Simulation summary

* CoIr (#164), (10-11) slab, t_film = 6.6 Å: PBEsol+DMFT largest long-lived d-shell local moment in the paramagnetic state 1.633 μ_B, highest instantaneous on-site magnetic moment of the d electrons 1.888 μ_B, mass enhancement m*/m 3.460
* GaFeV, (110) surface slab, roughly 10 Å in thickness, outermost Ga sites occupied by Al: PBEsol+DMFT largest long-lived d-shell local moment in the paramagnetic state 0.563 μ_B, highest instantaneous on-site magnetic moment of the d electrons 1.931 μ_B, mass enhancement m*/m 1.546
* Al7Ti3 (#2), neutral Al_{Ti} center (next to 10 Al and 2 Ti), 30-atom simulation cell: PBEsol+DMFT largest long-lived d-shell local moment in the paramagnetic state 0.165 μ_B, highest instantaneous on-site magnetic moment of the d electrons 1.659 μ_B
* TaCo4 (I4/m): PBEsol+DMFT largest long-lived d-shell local moment in the paramagnetic state 0.377 μ_B, highest instantaneous on-site magnetic moment of the d electrons 1.487 μ_B, mass enhancement m*/m 1.675
* chalcopyrite MgGeP2, Nb_{Ge} center, 1 out of 8: PBEsol+DMFT largest long-lived d-shell local moment in the paramagnetic state 0.822 μ_B, highest instantaneous on-site magnetic moment of the d electrons 1.785 μ_B
* ZnVHf2 (#123), (110) slab, t_film = 11.6 Å: PBEsol+DMFT largest long-lived d-shell local moment in the paramagnetic state 1.131 μ_B, highest instantaneous on-site magnetic moment of the d electrons 2.226 μ_B, mass enhancement m*/m 1.478
* Fe2CoGaC (P2/m): PBEsol+DMFT largest long-lived d-shell local moment in the paramagnetic state 1.003 μ_B, highest instantaneous on-site magnetic moment of the d electrons 1.972 μ_B
* CuSiO3 (#51), Ge_{Cu} center, 1 out of 6: PBEsol+DMFT (remark: not the ground state) largest long-lived d-shell local moment in the paramagnetic state 0.866 μ_B, highest instantaneous on-site magnetic moment of the d electrons 0.939 μ_B
* FePtSb6 (C2/m), Ir substituting for Pt, 1 in 4: PBEsol+DMFT largest long-lived d-shell local moment in the paramagnetic state 1.043 μ_B, highest instantaneous on-site magnetic moment of the d electrons 1.916 μ_B
* MoRuCoAl9 (P1), neutral Al vacancy (site 4 of 5), 36-atom cell: PBEsol+DMFT largest long-lived d-shell local moment in the paramagnetic state 0.716 μ_B, highest instantaneous on-site magnetic moment of the d electrons 1.736 μ_B
* Fe5Si3 (#65): PBEsol+DMFT largest long-lived d-shell local moment in the paramagnetic state 2.277 μ_B, highest instantaneous on-site magnetic moment of the d electrons 2.552 μ_B
* Pd3TiCa2Sb4 (#115), neutral Ca_{Sb} center (site 3 of 3), 30-atom simulation cell: PBEsol+DMFT largest long-lived d-shell local moment in the paramagnetic state 1.311 μ_B, highest instantaneous on-site magnetic moment of the d electrons 2.004 μ_B